DFT results

A substitutional Zn impurity at the Au site (Zn_Au) in CdAu₂Ca (Fm3̄m, cubic) (on 1 of 16 sublattice sites) was studied in PET-OMat-S (machine-learned potential), where its substitution energy equals 0.8 eV. A substitutional Bi impurity at the Si site (Bi_Si) in CaF2-type CoSi₂ (on 1 of 16 sublattice sites) was studied in PBE, where its substitution energy equals 3.2 eV. A substitutional Ga impurity at the Cd site (Ga_Cd) in alpha-CdSO₄ (Pmn2₁, orthorhombic) (on 1 of 4 sublattice sites) was studied in LDA (remark: doubtful: it includes the strain energy of another functional's geometry), where its substitution energy equals 0.9 eV. Ba substituting for Ca in CaMnF4 (I4/mcm) (1 in 4) was studied in r²SCAN (remark: doubtful: it includes the strain energy of another functional's geometry), where its substitution energy equals 0.5 eV. Within r²SCAN, Bi substituting for Sb in FeSb3 (Im-3) (1 in 24) (remark: doubtful: it includes the strain energy of another functional's geometry) is found to have a substitution energy of 0.4 eV. Within PET-OMat-S (machine-learned potential), a substitutional In impurity at the Mo site (In_Mo) (site 3 of 3) in Mo₃WS₈ (Pmm2, orthorhombic) (on 1 of 6 sublattice sites) (remark: doubtful: it includes the strain energy of another functional's geometry) is found to have a substitution energy of 4.9 eV. A substitutional O impurity at the N site (O_N) (next to 3 In and 3 Sc) in InSc₂N₃ (P3̄m1, trigonal) (on 1 of 12 sublattice sites) was studied in MACE-MPA-0 (machine-learned potential), where its substitution energy equals -3.0 eV. Within PET-OMat-S (machine-learned potential), a substitutional Sb impurity at the S site (Sb_S) (site 2 of 2) in PtSnS₂Se₂ (P3m1, trigonal) (on 1 of 8 sublattice sites) (remark: doubtful: it includes the strain energy of another functional's geometry) is found to have a substitution energy of 1.4 eV. B substituting for Si (site 4 of 5) in SnSi13 (R3) (1 in 26) was studied in LAK (remark: doubtful: it includes the strain energy of another functional's geometry), where its substitution energy equals 1.1 eV. A substitutional Hg impurity at the Ga site (Hg_Ga) (site 1 of 2) in AlGa₂In₃P₆ (P3m1, trigonal) (on 1 of 6 sublattice sites) was studied in revPBE+D3(BJ) (remark: doubtful: it includes the strain energy of another functional's geometry), where its substitution energy equals 1.9 eV. Within r²SCAN+rVV10, a substitutional Sb impurity at the Ge site (Sb_Ge) in A15 Nb₃Ge (on 1 of 8 sublattice sites) (remark: doubtful: it includes the strain energy of another functional's geometry) is found to have a substitution energy of -0.1 eV. A substitutional N impurity at the O site (N_O) (next to 1 Al and 2 Ga) in AlGaO₃ (Cm, monoclinic) (on 1 of 18 sublattice sites) was studied in MACE-MPA-0 (machine-learned potential), where its substitution energy equals 4.7 eV. Within LAK, a substitutional Hf impurity at the Mo site (Hf_Mo) in Mo₂WTa (Fm3̄m, cubic) (on 1 of 16 sublattice sites) (remark: doubtful: it includes the strain energy of another functional's geometry) is found to have a substitution energy of 0.9 eV. A substitutional Fe impurity at the Zn site (Fe_Zn) in Zn₄SeS₃ (P4̄3m, cubic) (on 1 of 16 sublattice sites) was studied in PBEsol, where its substitution energy equals 1.6 eV. A substitutional Bi impurity at the Ti site (Bi_Ti) in TiHfSr₂O₆ (I4/m, tetragonal) (on 1 of 4 sublattice sites) was studied in PBEsol (remark: doubtful), where its substitution energy equals 8.0 eV. Within PBEsol, a substitutional vanadium impurity at the Si site (site 1 of 2) in GeSi₂N₄ (P2₁/m, monoclinic) (on 1 of 8 sublattice sites) is found to have a substitution energy of 1.9 eV. Within LDA, N substituting for P (site 3 of 3) in Ga3BP3Sb (Pmm2) (1 in 12) is found to have a substitution energy of 0.4 eV. A substitutional Fe impurity at the Ni site (Fe_Ni) in NiPdPt₂Si₄ (Pm, monoclinic) (on 1 of 4 sublattice sites) was studied in MACE-MPA-0 (machine-learned potential), where its substitution energy equals 0.1 eV. A substitutional Cl impurity at the C site (Cl_C) (site 2 of 2) in AlNb₆SiC₄ (P6̄m2, hexagonal) (on 1 of 16 sublattice sites) was studied in SevenNet-0 (machine-learned potential), where its substitution energy equals 0.7 eV. A substitutional Ti impurity at the Sc site (Ti_Sc) in AlIn₂ScO₆ (R3, rhombohedral) (on 1 of 4 sublattice sites) was studied in PBEsol, where its substitution energy equals 2.0 eV. Nb substituting for Hf in HfZr4O10 (I4/m) (1 in 4) was studied in WC (remark: doubtful: it includes the strain energy of another functional's geometry), where its substitution energy equals 3.6 eV. A substitutional P impurity at the C site (P_C) in Si₃CGe₂ (I4̄m2, tetragonal) (on 1 of 5 sublattice sites) was studied in PBEsol, where its substitution energy equals -2.2 eV. Ta substituting for Nb in C15 NbCr2 (Fd-3m) (1 in 8) was studied in PBE, where its substitution energy equals -0.3 eV. Within PET-MAD-S 1.6 (machine-learned potential), a substitutional Ge impurity at the Sb site (Ge_Sb) in CuPt-ordered In₂AsSb (on 1 of 7 sublattice sites) is found to have a substitution energy of 0.8 eV. A substitutional Zr impurity at the La site (Zr_La) in Pd₂LaGe₂ (I4/mmm, tetragonal) (on 1 of 5 sublattice sites) was studied in LAK (remark: doubtful: it includes the strain energy of another functional's geometry), where its substitution energy equals 1.8 eV. P substituting for S in Sn2SSe3 (P2/m) (1 in 4) was studied in optB88-vdW (remark: doubtful: it includes the strain energy of another functional's geometry), where its substitution energy equals 2.0 eV. A substitutional Li impurity at the Cu site (Li_Cu) in AlCu (P6̄m2, hexagonal) (on 1 of 18 sublattice sites) was studied in SevenNet-0 (machine-learned potential), where its substitution energy equals -0.2 eV. Within SevenNet-l3i5 (machine-learned potential), As substituting for Se (next to 3 Sb) in BiSb3Se3Te3 (Cm) (1 in 9) (remark: doubtful: it includes the strain energy of another functional's geometry) is found to have a substitution energy of 0.7 eV. A substitutional Se impurity at the Br site (Se_Br) in LiH₂OBr (Cmcm, orthorhombic) (on 1 of 8 sublattice sites) was studied in SevenNet-l3i5 (machine-learned potential), where its substitution energy equals 2.3 eV. A substitutional Ga impurity at the Mg site (Ga_Mg) in C15b Laves phase SnCu₄Mg (on 1 of 4 sublattice sites) was studied in PBEsol, where its substitution energy equals 0.8 eV. Within LDA, a substitutional As impurity at the C site (As_C) (site 1 of 4) in GeSi₃C₄ (P3m1, trigonal) (on 1 of 16 sublattice sites) (remark: doubtful: it includes the strain energy of another functional's geometry) is found to have a substitution energy of 3.7 eV. In substituting for Ge (site 2 of 3) in SnGe3 (P-3m1) (1 in 24) was studied in MACE-MPA-0 (machine-learned potential), where its substitution energy equals 0.5 eV.